First-principles data

DFT (PBEsol) run on orthorhombic PbBr2, under 6 GPa pressure finished: isotropic shear modulus μ (Hill approximation) = 16.73 GPa, Hill-averaged Young's modulus = 45.95 GPa, isotropic Poisson ratio (VRH) = 0.373, polycrystalline longitudinal sound velocity = 3.234 km s⁻¹, transverse acoustic velocity v_T in polycrystalline form = 1.453 km s⁻¹